Calculations on F8Mg3Rb2 (C2/m, No. 12) with r²SCAN yield a mean atoms-in-molecules (AIM) basin volume for Rb of 26.1 Å3, a mean atoms-in-molecules (AIM) basin volume for Mg of 4.6 Å3 and a mean atoms-in-molecules (AIM) basin volume for F of 16.3 Å3.
With r²SCAN, we obtain for Ca2Li3PaS6 (C2/m, No. 12) a mean atoms-in-molecules (AIM) basin volume for Li of 4.0 Å3, a mean atoms-in-molecules (AIM) basin volume for Ca of 13.0 Å3, a mean atoms-in-molecules (AIM) basin volume for Pa of 18.3 Å3 and a mean atoms-in-molecules (AIM) basin volume for S of 32.4 Å3.
With r²SCAN+rVV10, we obtain for F6HfSn (P2/c, No. 13) a mean atoms-in-molecules (AIM) basin volume for Hf of 9.3 Å3, a mean atoms-in-molecules (AIM) basin volume for Sn of 19.2 Å3 and a mean atoms-in-molecules (AIM) basin volume for F of 13.0 Å3.
With r²SCAN+rVV10, we obtain for FrPbSb (C2/m, No. 12) a mean atoms-in-molecules (AIM) basin volume for Fr of 44.8 Å3, a mean atoms-in-molecules (AIM) basin volume for Pb of 37.9 Å3 and a mean atoms-in-molecules (AIM) basin volume for Sb of 46.0 Å3.